Simulation summary

Q: What does rev-vdW-DF2 give for the elementary step cyclo[CH(SiI3)CHCHCHCH]_ads → Cp_ads + SiI3_ads at the silicon-terminated NiSi2(111) surface (remark: this method missed its lab check; a lower path, on which other bonds change too, may exist)?
A: The energy barrier for the surface reaction from the adsorbed initial state is 1.42 eV and the Ea,app (from the gas-phase reactant) is -0.27 eV.